First-principles data

tetragonal PtFeLaGe2 [I-4m2, tetragonal], on the lattice of LaFePtSi2
functional: PBE
DOS within ~0.2 eV of E_F: 0.586 states/eV per atom

tetragonal NbRuSr2O6 [I4/m, tetragonal], +0.75% biaxial strain in the (001) plane
functional: PBE
DOS within ~0.2 eV of E_F: 0.355 states/eV per atom
spin polarization near E_F: -60.68 %
largest atomic spin magnetic moment: 0.623 μB

orthorhombic CuPt3 [Pmmm, orthorhombic], -2.4% uniaxial strain along [001]
functional: PBE
DOS within ~0.2 eV of E_F: 1.309 states/eV per atom
average Fermi velocity: 2.764 10⁵ m/s
strain energy: 6.384 meV per atom

tetragonal Al2CoNb [P4/mmm, tetragonal], +0.75% shear strain between [110] and [001]
functional: PBEsol
DOS within ~0.2 eV of E_F: 0.779 states/eV per atom
average Fermi velocity: 3.464 10⁵ m/s
spin polarization near E_F: -18.59 %
largest atomic spin magnetic moment: 0.417 μB
strain energy: 0.307 meV per atom
shearing stress: 0.936 GPa

Pb2GeSi5 [Cm], -2% uniaxial strain along [010]
functional: PBE
DOS within ~0.2 eV of E_F: 0.091 states/eV per atom

ZnZrH6 [R-3m], at 20 GPa
functional: rSCAN
remark: doubtful
DOS within ~0.2 eV of E_F: 0.030 states/eV per atom

rhombohedral Al2Ga3P3Sb2 [R3m, rhombohedral]
functional: PBEsol
remark: doubtful
DOS within ~0.2 eV of E_F: 0.030 states/eV per atom

tetragonal Pd2EuGe2 [P4/nmm, tetragonal], +1.5% biaxial strain in the (110) plane, other dimensions held
functional: PBE
remark: doubtful
DOS within ~0.2 eV of E_F: 1.112 states/eV per atom
spin polarization near E_F: 55.28 %